[Sn(H2O)5]²⁺(aq) + NH2OH(aq) ⇌ [Sn(NH2OH)(H2O)4]²⁺(aq) + H2O, ligand, in any protonation state: hydroxylamine | r2SCAN-D4/SMD//B3LYP-D4 with 12 explicit outer waters (remark: the same calculation in ωB97M-V/SMD missed its lab check; the method's mean absolute error on like measurements is 1.9 log units) | log10 of the complex formation constant at 25 °C -1.4
amorphous InGaZnO4 with 6.9 OH per 100 Å² of surface, reaction HfCl4 → HfCl3* + Cl* at a full inhibitor layer of aniline (bound by aniline + OH* → C6H6N* + H2O; 4.3 per nm²), less one molecule per cell,, 1.16 nm² cell | r2SCAN+rVV10 (remark: not checked against measurements; one patch of a glass that a learned potential made; the slab has a lower form) | energy of the adsorbed products relative to the separated reactants -1.14 eV
F-substituted hexagonal MoSi2(10-11) (one Mo site, 4.6 Å below the Si-terminated surface), F relaxes off the site | RPBE on rescaled rev-vdW-DF2 geometries (remark: the same calculation in rev-vdW-DF2 missed its lab check on pure metals) | E_sub (F from HF(g) − ½H2(g), Mo to Mo(s)) 4.03 eV
reaction Mo(CO)* → Mo* + CO* on Si-terminated Mo5Si3(110) | optB88-vdW//rev-vdW-DF2 (remark: the same calculation in rev-vdW-DF2 missed its lab check) | forward barrier Ea,fwd, referenced to the adsorbed reactant 1.30 eV
beta-Si3N4 (P63/m), interstitial Pt, net spin 0 μB at charge 0 and 1 μB at charge -1 | HSE06 + one-dimensional multiphonon theory (remark: one charge is never the lowest (negative U); such values missed their lab check badly, and real capture can be far faster) | direct multiphonon electron capture cross-section at room temperature, charge state 0 8.1e-16 cm² | direct multiphonon electron capture cross-section at 150 K, charge state 0 9.9e-16 cm² | direct multiphonon electron capture cross-section at 450 K, charge state 0 7.7e-16 cm² | nonradiative electron capture coefficient at room temperature, direct multiphonon emission, for a center initially in charge state 0 1.1e-08 cm³/s | activation energy of the electron capture cross-section near 300 K, charge state 0 0.00 eV
gas-phase reaction Ti(NMe2)3(OMe) → Ti(NMe2)3 + OMe | a collision-limit estimate on PBE0-D3(BJ) (remark: not checked against measurements) | log10 of an upper bound on the high-pressure rate constant in s⁻¹ at 200 °C -27.8 | log10 of an upper bound on the high-pressure rate constant in s⁻¹ at 300 °C -19.8 | log10 of an upper bound on the high-pressure rate constant in s⁻¹ at 400 °C -14.1
2×1-reconstructed Si(100) with both atoms of each dimer terminated by one Cl apiece, reaction Cl* + B2H6 → H* + B2H5Cl, 1.18 nm² cell | ωB97M-V//r2SCAN+rVV10 (remark: not checked against measurements) | energy of the adsorbed products relative to the separated reactants 0.03 eV | net reaction energy with reactants and products at infinite separation 0.31 eV | desorption energy of the gaseous by-product 0.29 eV
reactant complex of the gas-phase insertion WH2Cp2 + SiCl2 → WH(SiHCl2)Cp2, singlet | r2SCAN-D4//ωB97X-D3(BJ) (remark: not checked against measurements) | relative enthalpy ΔH at 298 K (isolated reactants taken as zero) -71.8 kJ mol⁻¹
bond cleavage in gaseous AsH2(SH)⁻ yielding AsH(SH)⁻ and a neutral H atom | ωB97M-V//ωB97X-D3(BJ) (remark: not checked against measurements) | ΔE_diss(0 K) 1.79 eV
bare Ru(0001), butylphosphonic acid adsorbed, 1.01 nm² cell | rev-vdW-DF2//r2SCAN+rVV10 (remark: this method missed its lab check on desorption) | non-dissociative adsorption energy (negative if bound) -1.46 eV
Ta (No. 229), Cu in solid solution | RPBE on r2SCAN geometries (remark: the same calculation in r2SCAN missed its lab check on differences between solutes) | activation energy for vacancy-mediated diffusion at equilibrium, referenced to the most stable site 3.56 eV
W (Im-3m), Si on W's site | DFT-PBEsol (remark: this method missed its lab check) | one third of the trace of the isotropic elastic dipole tensor, Tr(P)/3 (positive if the defect expands the lattice) -6.3 eV
Mo interstitial in hydrogenated amorphous silicon carbonitride (a-SiCN:H, 39 at.% H), charge +1, mean over cells | r2SCAN+rVV10 on r2SCAN geometries (remark: not checked against measurements; the glass is a bond-switching model; an electronic state is unsure; a saddle is unconfirmed; a lower path may be missing) | effective migration barrier over 10 Å, measured from the lowest site 2.79 eV
dehydrated amorphous SiO2 with strained, exposed Si and a free OH density of 1.4 nm⁻², band of the Si-O stretch of OH bonded to Si (mixed with the motion of the slab's own bonds; 2 modes per cell), 1.5 nm² cell | rev-vdW-DF2 (remark: one small patch, and a learned potential made the glass) | average length of the stretching bonds 1.632 Å
the reaction CH3CH2OH* + F* → CH3CH2O* + HF* on Mo(110) precovered with 10.7 F per nm², 1.12 nm² cell | optB88-vdW//rev-vdW-DF2 (remark: not checked against measurements; the layer rearranges into a higher form than its reference, and a lower one may exist; an adsorbed state may be short-lived; the layer has a lower arrangement that the search missed) | reaction energy with each species adsorbed separately 0.12 eV
gas-phase oxidative-addition pathway from Co(CO)3 + NH3 to CoH(NH2)(CO)3 | ωB97X-D3(BJ) (remark: a species has a lower, rearranged form) | ΔS_rxn at 298 K and 1 bar -135.2 J/(mol K) | ΔZPE_rxn -0.1 kJ mol⁻¹
ordered Hf0.5Zr0.5O2 (No. 7), complex formed by a vacancy on the oxygen sublattice and carbon on the oxygen site (VO–CO), polar orthorhombic phase, Hf and Zr in alternate (001) planes, charge +3, spin 1/2, on the O site with 1 Hf and 2 Zr at a mean 2.11 Å and the O site with 2 Hf and 1 Zr at a mean 2.11 Å, about C1 symmetry | r2SCAN on HSE06 geometries | total spin-up minus spin-down population of the C atoms 0.65 electrons | total spin-up minus spin-down population of the Hf atoms 0.07 electrons | total spin-up minus spin-down population of the O atoms 0.21 electrons | total spin-up minus spin-down population of the Zr atoms 0.07 electrons
gas-phase ligand-exchange reaction NbF5 + SiH(CH3)3 → NbHF4 + SiF(CH3)3 | transition-state theory with Eckart tunneling on r2SCAN-D4//ωB97X-D3(BJ) (remark: not checked against measurements) | log10 of the high-pressure-limit rate constant (cm³ molecule⁻¹ s⁻¹) at 100 °C -21.9 | log10 of the high-pressure-limit rate constant (cm³ molecule⁻¹ s⁻¹) at 200 °C -20.3 | log10 of the high-pressure-limit rate constant (cm³ molecule⁻¹ s⁻¹) at 300 °C -19.3 | log10 of the high-pressure-limit rate constant (cm³ molecule⁻¹ s⁻¹) at 400 °C -18.6
initially bare TiN(100), after adsorbing 2.8 F per nm², 0.71 nm² cell | r2SCAN+rVV10 | no. of broken back bonds (whole cell) 0.0
otherwise H-covered Si(001)-2×1 with rebonded SB steps, reaction Ge2H6(g) → GeH3* + GeH3* (dissociative adsorption; GeH3 goes to the Ge atom and GeH3 to the Si atom) at two neighbouring rebonded atoms at a step's foot (bare Si and bare Ge), 4.73 nm² cell | HSE06-D3(BJ)//r2SCAN+rVV10 (remark: not checked against measurements; other bonds change too; the product isn't quite the equation's) | reaction energy relative to the separated reactants -1.43 eV
sinoite (Si2N2O), complex formed by a vacancy on the silicon sublattice and fluorine on the oxygen site (VSi–FO), in its lowest form at each charge | DFT (r2SCAN) (remark: the supercell may bias an open shell's anisotropy; not checked against measurements) | lowest principal value of the elastic dipole tensor for q = -1, EF = E_VBM (positive = expansive) 1.0 eV | median eigenvalue of Pij for q = -1 and EF = Ev (positive = lattice expansion) 3.4 eV | P1 in the -1 charge state for EF = Ev (elastic dipole principal values ordered P1 ≥ P2 ≥ P3, positive for dilatation of the crystal) 7.8 eV
hydroxylated monoclinic ZrO2(001), with 7.5 bridging OH per nm², reaction O-H* + HfCp(NMe2)3 → O-Hf(C5H5)(NMe2)2* + HNMe2 (first ligand exchange), 1.07 nm² cell | r2SCAN+rVV10 (remark: a ligand has slipped in that state) | change in zero-point energy upon adsorption, before any reaction 0.01 eV
pseudomorphic niobium on aluminum (110) | DFT-PBEsol (remark: the same calculation in r2SCAN+rVV10 missed its lab check on wetting) | layer 1 addition energy per atom, relative to the equilibrium bulk metal (negative: wets) 0.87 eV | layer 2 addition energy per atom, relative to the equilibrium bulk metal 0.11 eV | layer 3 addition energy per atom, relative to the equilibrium bulk metal 0.16 eV | change in surface energy on adding the first monolayer, relative to the bulk metal 1.22 J/m^2 | burial energy per atom of the first monolayer, below the substrate's top layer -1.38 eV
the first transition state in the aqueous cleavage of the Si-N bond of Si(NH2)2(OH)-NHSiH3 (a cluster model of silicon nitride) by water (helped by ethylenediamine), 3 further explicit waters, etchant at 1 mol/L, associative path; at this point: Si-O forms and H transfer | ωB97M-V/SMD//B3LYP-D4 | Wiberg bond order between the central Si and the leaving N 0.73 | partial charge on the central Si from IAO population analysis 1.74 e | intrinsic atomic orbital (IAO) charge of the departing nitrogen -1.18 e | Wiberg bond index of the forming Si–O bond 0.36